{"compound": "chlorinated monoclinic HfO2(-111), with 2.3 terminal Cl and 6.9 bridging Cl per nm²", "system": "surface Hf atom (bonded to 5 O and 2 Cl; 2.3 Å below the surface's top heavy atom; one of 3 alike)", "method": "r2SCAN on r2SCAN+rVV10 geometries", "Bader atomic charge q(Hf) in the electronic ground state [e]": 2.59, "Bader charge on core-ionised Hf, counting the hole's positive charge [e]": 2.71}
{"compound": "gaseous Nb(OEt)4⁻", "system": "singlet, anion of: tetraethoxoniobium", "method": "ωB97X-D3(BJ)", "zero-point vibrational energy [eV]": 7.615}
{"compound": "In in place of one Co atom 4.1 Å below the Al/Co-terminated CoAl(110) surface", "method": "rev-vdW-DF2", "remark": "this method missed its lab check on pure metals", "E_sub (In from InH3(g) − 3/2 H2(g), Co to FM bulk Co) [eV]": 1.50}
{"compound": "amorphous phase of InGaZnO4 (3 K/ps quench)", "system": "Zn atom (bonded to 4 O; to 5 O without the defect; 2.32 Å from the defect) at an O vacancy (charge +2; the missing O was bonded to 2 Ga and 2 Zn; nearest metals Ga at 2.1 Å, Zn at 2.2 Å, Zn at 2.3 Å, Ga at 2.3 Å and In at 3.4 Å)", "method": "r²SCAN", "remark": "such values missed their lab check; a learned potential made the glass; the sign means little, as η is near 1", "⁶⁷Zn quadrupole coupling constant (C_Q) [MHz]": -16.6, "EFG tensor asymmetry": 0.92}
{"compound": "Ag2ScAl", "space_group": "Fm-3m", "system": "Fuchs–Sondheimer p = 0, no grain-boundary scattering, averaged over orientations", "method": "PBEsol + a Boltzmann size-effect model", "remark": "not checked against measurements; its bulk resistivity comes from a calculation that missed its lab check", "ρ(295 K) of a square wire, w = h = 5 nm [micro-ohm cm]": 45.6, "ρ(295 K) of a square wire, w = h = 10 nm [micro-ohm cm]": 31.3, "ρ(295 K) of a square wire, w = h = 20 nm [micro-ohm cm]": 24.2, "ρ(295 K) of a square wire, w = h = 50 nm [micro-ohm cm]": 20.2}
{"compound": "CH2CHCCH on Si-terminated hexagonal MoSi2(10-11)", "method": "RPBE//rev-vdW-DF2", "remark": "the same calculation in rev-vdW-DF2 missed its lab check", "adsorption energy E_ads (negative = bound) [eV]": -2.42, "formation energy relative to CH4(g) and H2(g) [eV]": 4.70}
{"compound": "Si(111) with a monolayer of H (one on each outermost Si atom)", "system": "etch step (*Si)GeHF2 + HCl(g) → *SiH + GeHClF2(g) (HCl breaking the last Ge-Si back bond), simulation box with 1.15 nm² in-plane area", "method": "r2SCAN+rVV10", "interatomic distance between the newly bonded Si and H atoms in the product [Å]": 1.50}
{"compound": "clean W(110) surface", "system": "reaction BuCCH → C6H9* + H* (by C-H scission; BuCCH = 1-hexyne), 1.13 nm² of surface per supercell", "method": "RPBE//r2SCAN+rVV10", "remark": "not checked against measurements", "energy change of reaction from isolated reactants to adsorbed products [eV]": -3.21}